Simulation summary

HSE run on Rh₆BaSi₄ (P-6m2, no. 187), Ga substituting for Si (Ga_Si) (9-fold site), 1 out of 12 (remark: doubtful: it includes the strain energy of another functional's geometry) finished: substitution energy = 1.32 eV
GGA-PBEsol run on CuNbMg₁₄ (P-6m2, no. 187), neutral vacant Mg site (Va_Mg) (next to 10 Mg and 2 Nb), vs. pure elements, 48 atoms/cell finished: formation energy = 1.57 eV
PET-OMat-S (machine-learned potential) run on Fe₄TaHf₅(110) surface (P4/mmm, no. 123), film 8.8 angstroms in thickness finished: surface energy = 1.99 J/m2
r2SCAN+rVV10 run on Ru₂Cr(100) surface (C2/m, no. 12), film 13.9 angstroms in thickness finished: surface energy = 3.26 J/m2